orthorhombic YPd4Al (Cmmm, orthorhombic)
functional: r2SCAN
C44: 24.0 GPa
C55: 70.0 GPa
C66: 39.1 GPa